DFT-PBEsol run on Zr₂BiNaO₆ (No. 146) finished: Debye temperature (elastic) = 436.2 K
DFT-PBEsol run on CoPdO₂ delafossite finished: Debye temperature (elastic) = 513.0 K [expt.: Debye temperature = 340 K (in the basal plane, from in-plane resistivity)]